Simulation summary

Within r²SCAN+rVV10, P2ScTi2Zr in I4mm, No. 107 is found to have an electronic density of states near the Fermi level (within about 0.2 eV) of 0.681 states/eV per atom. Within DFT (r2SCAN), MoNiAl2 in Fm-3m is found to have an electronic density of states near the Fermi level (within about 0.2 eV) of 0.803 states/eV per atom, an average electron speed at the Fermi level of 4.229 10⁵ m/s, an intraband plasma frequency ωp (isotropic average) of 5.798 eV and a ρ × λ (directional average) of 7.076 10⁻¹⁶ Ω m². Within hybrid DFT (HSE06), SnYZr in P4/nmm, No. 129 is found to have an electronic density of states near the Fermi level (within about 0.2 eV) of 0.525 states/eV per atom. Within SCAN+rVV10, TaMoAuPt in Pmmm (on the lattice of TaMoRhPt) is found to have an electronic density of states near the Fermi level (within about 0.2 eV) of 0.880 states/eV per atom and an average electron speed at the Fermi level of 3.685 10⁵ m/s.